DFT results

[r²SCAN] In5CoHo in No. 123 (remark: 4f levels left out): theoretical band gap = 0.00 eV
[HSE06] ScCdCsTe3 in No. 63: theoretical band gap = 1.79 eV
[r²SCAN] NbZrB4 in No. 191: theoretical band gap = 0.00 eV
[HSE06 with spin-orbit coupling] Ca6SiN2Se in No. 65: theoretical band gap = 0.93 eV